Computed values

RuF adsorbed on Ru(0001) precovered with 7.9 SiF per nm² (1.02 nm² cell) was studied in rev-vdW-DF2 (remark: this method missed its lab check on clean surfaces; the layer rearranges into a lower form than its reference; the search may have missed a lower arrangement of the layer), where its formation energy E$_f$ with respect to solid ruthenium and gaseous HF and H$_2$ equals 0.65 eV and its change in E$_{ads}$ with respect to the pristine surface (positive = less strongly bound) equals 0.40 eV. Within r2SCAN, a substitutional fluorine impurity (F_O) in low-density (4.75 g cm⁻³) amorphous InGaZnO$_4$ (at an O site originally bonded to Ga at 1.83 Å, Ga at 1.85 Å, Zn at 1.90 Å, Fermi level at the conduction band minimum, against ½F2 and ½O2) (remark: a learned potential made the glass; not checked against measurements; one site in one model) is found to have a charged-state formation energy (q = +1) of -0.82 eV. Within RPBE//rev-vdW-DF2, CH$_2$CHCH$_2$O adsorbed on CO-precovered Rh(111) with 5.7 CO per nm² (1.57 nm² cell) (remark: the same calculation in rev-vdW-DF2 missed its lab check on clean surfaces) is found to have a formation energy (gas-phase references: CH$_4$, H$_2$O, H$_2$) of 4.22 eV. Within rev-vdW-DF2, cyclo[CH(O)CHCHCHCHCH] adsorbed on Mo(110) (remark: this method missed its lab check) is found to have a formation energy (gas-phase references: H$_2$O, CH$_4$, H$_2$) of 3.89 eV.